{"compound": "Si1−xGex (x = 0.9375)–InxAl1−xP (x = 0.5) heterointerface on Ge(110)", "method": "HSE06+SOC", "remark": "this method failed a lab check: barrier for electrons", "electron barrier from the first layer into the second [eV]": 0.205}
{"compound": "In0.625Ga0.375P0.5Sb0.5–In0.8125Ga0.1875P0.6875Sb0.3125 heterointerface on GaSb(110)", "method": "HSE06+SOC", "electron barrier from the first layer into the second [eV]": -0.186, "calculated second layer's gap [eV]": 0.460}
{"compound": "In0.5Al0.5As/Al0.5Ga0.5As0.5Sb0.5 on InP(001)", "method": "HSE06+SOC", "electron barrier from the first layer into the second [eV]": 0.426}
{"compound": "BaTiO3–KNbO3 heterointerface on SrTiO3(001)", "method": "a dielectric-dependent hybrid+SOC", "remark": "this method failed a lab check: barrier for electrons", "electron barrier from the first layer into the second [eV]": -0.449}